[r2SCAN ΔSCF on r2SCAN+rVV10 geometries] Si(100)-(2×1) with one OH and one H coadsorbed on each dimer in a non-alternating arrangement along the row, Cl atom (bonded to Sn; Cl-Sn 2.34 Å) of intact adsorbed SnCl4, coverage = 0.85/nm2 (remark: not checked against measurements; the surface is metastable, as it has a lower form; at best metastable, as a reacted form is lower): Cl 2p3/2 BE shift, initial-state part (reference: Cl bonded to Sn in gas-phase SnCl₄) = -1.49 eV